First-principles data

formula, symmetry, method, remark, energy of mixing from CdTe and MgTe in the Fm-3m structure [meV/atom]
CdMgTe2, P4/mmm, LDA, doubtful: it includes the strain energy of another functional's geometry, 9.192